[self-consistent phonons (a learned potential corrected by r2SCAN, on DFT's structure as the potential relaxed it when warm)] CsGdF4 [Pnma], temperature: 800: lowest static phonon frequency in the supercell at 800 K (SCPH, r2SCAN-corrected potential) = 25 1/cm, static frequency of the softest cell-doubling mode at 800 K (SCPH, r2SCAN-corrected potential) = 31 1/cm, static frequency of the lowest-lying zone-centre optic mode at 800 K by SCPH with an interatomic potential corrected to the r2SCAN level = 25 1/cm, lattice anharmonicity σ for thermal plus zero-point displacements at 800 K by SCPH with an r2SCAN-corrected machine-learning force field = 0.44, SCPH volume V at T = 800 K with an interatomic potential corrected to the r2SCAN level = 17.52 Å^3/atom, vibrational free energy at 800 K from SCPH with an r2SCAN-corrected potential = -231.5 meV/atom